| crystal | case | theory | remark | ⁷¹Ga QCC (C_Q) [MHz] | quadrupolar asymmetry parameter η$_{Q}$ |
|---|---|---|---|---|---|
| amorphous InGaZnO4 of low density (5.24 g/cm³) | Ga atom (bonded to 4 O; 3.96 Å from the defect) at interstitial H (charge -1; as H on metal; nearest metals In at 1.7 Å, Ga at 3.1 Å, Ga at 3.5 Å, Zn at 3.7 Å and Ga at 3.7 Å) | r²SCAN | such values missed their lab check; a learned potential made the glass; usually not the lowest form at this charge; the sign means little, as η is near 1 | -14.4 | 0.90 |